ωB97X-D3(BJ) run on gaseous GeHF2Cl⁺, doublet, cation of: chlorodifluorogermane finished: Hirshfeld spin population on each F atom = 0.00, integrated spin density on the Cl atom (Hirshfeld partitioning) = 0.97
ωB97X-D3(BJ) run on gaseous TaF3Cl2⁺, doublet, cation of: dichlorotrifluorotantalum finished: Hirshfeld spin population on each F atom = 0.00, min. Hirshfeld spin on one Cl atom = 0.48, max. Hirshfeld spin on any one Cl atom = 0.52